DFT results

[HISS] CaAg2Ga in R-3m, (10-10) surface, 7.8 Å film (remark: doubtful: it includes the strain energy of another functional's geometry): surface energy σ = 0.79 J/m^2